Calculated properties

We ran r2SCAN on K₆Ir₂O₉ [Cm] and found that its mass that the first step gives off as O2 is 2.1 %.

We ran r²SCAN+U on Ba2NiNbO6 [P63mc] and found that its mass that the first step gives off as O2 is 1.5 %.

We ran r2SCAN on BaLaCuTiO₆ [P4/mmm] and found that its mass that the first step gives off as O2 is 1.7 %.

When Ca2Pt2O7 [Fd-3m] is calculated with r2SCAN, the mass that the first step gives off as O2 is 2.7 %.

We ran r2SCAN on K₄IrO₅ [I4] and found that its mass that the first step gives off as O2 is 3.7 %.

We ran r²SCAN+U on Sr₉Fe₅WO₂₁ [C2/m] and found that its mass that the first step gives off as O2 is 1.5 %.

When LaBi₁₁W₄Te₄O₄₂ [P1] is calculated with r²SCAN+U, the mass that the first step gives off as O2 is 0.6 %.

When Ca6RuO8 [Fm-3m] is calculated with r2SCAN, the mass that the first step gives off as O2 is 6.8 %.

We ran r²SCAN+U on CsCoGeO₄ [Pna2₁] and found that its mass that the first step gives off as O2 is 1.7 %.